## zinc-blende GeSi, substitutional S on the Ge site
DFT-HSE06 results
remark: further charges may be stable
(+2/+1) double donor level above the valence band: 0.33 eV
(+2/+1) double donor level below the conduction band: 0.77 eV
(+1/0) donor level above the valence band: 0.76 eV
(+1/0) donor level below the conduction band: 0.34 eV

## B-Nb2O5 in C2/c, Nb vacancy
r2SCAN with HSE06 band edges results
(0/−1) acceptor level above the valence band: 1.46 eV

## MgSnN2 in Pna21, No. 33, substitutional C on the N site, site 4a: 0.08 0.62 0.38
DFT-HSE06 results
(0/−1) acceptor level above the valence band: 1.59 eV
(0/−1) acceptor level below the conduction band: 0.69 eV

## calcium ferrite-type MgAl2O4, native Mg interstitial
r2SCAN with HSE06 band edges results
remark: further charges may be stable
(+2/+1) double donor level above the valence band: 5.43 eV
(+2/+1) double donor level below the conduction band: 1.71 eV
(+1/0) donor level above the valence band: 6.11 eV
(+1/0) donor level below the conduction band: 1.03 eV

## Cu2HfTe2Se in C2/m, No. 12, substitutional F on the Se site
DFT-HSE06 results
remark: further charges may be stable
(+1/−1) transition level above the valence band: 0.78 eV
(+1/−1) transition level below the conduction band: 0.10 eV

## Sb2O3 in Pccn, interstitial Cu
r2SCAN with HSE06 band edges results
(+3/+2) triple donor level above the valence band: 0.02 eV

## In3AlAs4 in P-43m, No. 215, Al-site vacancy
DFT-HSE06 results
remark: further charges may be stable
(+3/+1) transition level above the valence band: 0.24 eV
(+3/+1) transition level below the conduction band: 0.79 eV
(+1/−2) transition level above the valence band: 0.74 eV
(+1/−2) transition level below the conduction band: 0.29 eV
(−2/−3) triple acceptor level above the valence band: 0.86 eV
(−2/−3) triple acceptor level below the conduction band: 0.17 eV

## rhombohedral perovskite LaAlO3, substitutional Ca on the La site complexed with substitutional Si on the Al site
PBE0 results
(+1/0) donor level above the valence band: 0.51 eV

## amorphous ZnSnO3, interstitial Co, mean over sites
DFT-HSE06 results
remark: this method failed its lab check; a learned potential made the glass; only 3 of 6 sites gave a value; often metastable
(+2/+1) double donor level above the valence band: 3.28 eV
(+2/+1) double donor level below the conduction band: -0.80 eV

## Ca2CuZn2P3 in P63/mmc, interstitial H
DFT-HSE06 results
(0/−1) acceptor level above the valence band: 0.02 eV
(0/−1) acceptor level below the conduction band: 0.87 eV

## theta-Al2O3, O-site vacancy complexed with an O-site vacancy
DFT-HSE06 results
remark: v_O–v_O(+4) is lower with its parts further apart; v_O–v_O(+4) may not be converged
(+4/+2) transition level above the valence band: 2.49 eV
(+4/+2) transition level below the conduction band: 4.09 eV

## monoclinic ZrO2 in P21/c, No. 14, substitutional Ga on the Zr site complexed with substitutional Ga on the Zr site
DFT-r2SCAN results
(0/−2) transition level above the valence band: 0.77 eV